{"compound": "La4Fe2GaAlO12", "space_group": "R32", "method": "DFT-HSE06", "ρ_calc [g/cm3]": 6.79, "E_hull (compound itself excluded from the hull) [meV atom⁻¹]": 16}
{"compound": "HfZrOs2Ir2Al2", "space_group": "P-4m2", "system": "(112) surface", "method": "DFT-r2SCAN", "surface energy σ [J/m^2]": 2.57}
{"compound": "CsRh10Al8Te2", "space_group": "P4/mmm", "method": "DFT-PBEsol", "ρ_calc [g/cm3]": 7.86, "E_hull (compound itself excluded from the hull) [meV atom⁻¹]": 11, "total density of states (TDOS) at EF [per eV per atom]": 0.33}
{"compound": "CuNaTe", "space_group": "P2₁3", "method": "r²SCAN+rVV10", "formation enthalpy [eV/atom]": -0.48}
{"compound": "Ga₃Cu₂Hf₂", "space_group": "Cmcm", "system": "(0 4 1) face", "method": "DFT-r2SCAN", "vacuum work function [eV]": 3.88}
{"compound": "bixbyite-type aluminum oxide", "method": "DFT-HSE06", "calculated minimum direct band gap [eV]": 7.35, "expt.": "Al2O3 (α, R-3c): band gap 8.8 eV (direct)"}
{"compound": "Ca₂BaB₁₂O₂₁", "space_group": "Pm", "method": "DFT-r2SCAN", "calculated electronic band gap [eV]": 7.02}
{"compound": "germanium(IV) sulfide (GeS₂)", "space_group": "I-42d", "system": "Ga at the Ge position", "method": "the study of a defect (r²SCAN, against HSE06's band edges, with one trapped carrier's self-interaction removed)", "dopant defect formation energy with EF at the centre of the gap [eV]": 0.63}